DFT results

At the hybrid DFT (HSE06) level, InBiSb2O8 in I-4 shows a mean atomic volume of 12.6 A^3/atom.

At the PBEsol+U level, BaSrZrTiO6 in F-43m (remark: doubtful) shows a hole effective mass (harmonic mean over directions) of 1.191 m₀.

According to DFT (r2SCAN), NbB4 in Immm has a ΔEf of -0.09 eV per atom.

At the DFT (r2SCAN) level, PbGeTe6 in P4/mmm ((110)-plane biaxial strain: +2.4%) shows a mean atomic volume of 32.4 A^3/atom.

At the GW (G0W0@HSE06) level, AuBSe2 in I-42d shows an E_onset (α = 10 μm⁻¹) of 2.853 eV, a reflectance at 589 nm of 30.50 %, an index of refraction n for 589 nm light of 3.465, an extinction coefficient at 589 nm of 0.076, an index of refraction n for 193 nm light of 2.049 and an extinction coefficient at 193 nm of 1.633.

According to DFT (r2SCAN), Ru4NiAl5 in C2/m has a B0 of 211 GPa.

At the hybrid DFT (HSE06) level, Ba2MoWO6 in Fm-3m shows a theoretical band gap of 0.00 eV.

At the hybrid DFT (HSE06) level, LiZnCdGaSe4 in I-4 ((110)-plane biaxial strain: +1.5%) shows an average electron effective mass of 0.17 m₀.